Calculated properties

a learned potential (on structures that it relaxed and DFT didn't) predicts that ScGaSiO5 [Pnma, no. 62] (ion: H, by: interstitial, directions: 1) has a lowest barrier to long-range interstitial H migration from a machine-learned interatomic potential of 0.16 eV. a learned potential (on structures that it relaxed and DFT didn't) predicts that barium zinc oxide (BaZnO2) [P3_121, no. 152] (ion: H, by: interstitial, directions: 1) has a lowest barrier to long-range interstitial H migration from a machine-learned interatomic potential of 0.59 eV. a learned potential (on structures that it relaxed and DFT didn't) gives hexagonal YGaO3 [P63cm] (ion: H, by: interstitial, directions: 1) a lowest barrier to long-range interstitial H migration from a machine-learned interatomic potential of 0.91 eV. a learned potential (on structures that it relaxed and DFT didn't) gives GeSiO4 [P3121] (ion: H, by: interstitial, directions: 1) a lowest barrier to long-range interstitial H migration from a machine-learned interatomic potential of 0.29 eV. a learned potential (on structures that it relaxed and DFT didn't) predicts that BaLaMgFeO5 [P4mm, no. 99] (ion: H, by: interstitial, directions: 1) has a lowest barrier to long-range interstitial H migration from a machine-learned interatomic potential of 0.24 eV. a learned potential (on structures that it relaxed and DFT didn't) gives indium vanadium oxide (InVO4) [Cmcm, no. 63] (ion: H, by: interstitial, directions: 1) a lowest barrier to long-range interstitial H migration from a machine-learned interatomic potential of 0.24 eV. a learned potential (on structures that it relaxed and DFT didn't) gives rutile TiO2 (ion: H, by: interstitial, directions: 1) a lowest barrier to long-range interstitial H migration from a machine-learned interatomic potential of 0.78 eV.